Calculated properties

Crystal; System; Method; Remark; log10 of the uptake selectivity for W(110) over Si3N4 (ratio of rates) at 150 °C; log10 of the uptake selectivity for W(110) over Si3N4 (ratio of rates) at 250 °C; log10 of the uptake selectivity for W(110) over Si3N4 (ratio of rates) at 350 °C
bare W(110) versus amorphous Si3N4 with 4.3 NH2 and 4.3 NH per nm²; "initial uptake of (cyclopentadienyl)trimethoxohafnium after the inhibitor bis(dimethylamino)dimethylsilane (100 Pa; a full layer wherever it stays), gas-phase precursor at a pressure of 10 Pa"; transition-state theory on rev-vdW-DF2//r²SCAN+rVV10 (no better than guessing on published processes); "this method missed its lab check on sticking probabilities; first steps on ideal surfaces, not a film's selectivity; one patch of a glass that a learned potential made; the slab has a lower form; this approach missed its lab check on selectivity; uptake on W(110) is rough"; -14.4; -12.3; -10.6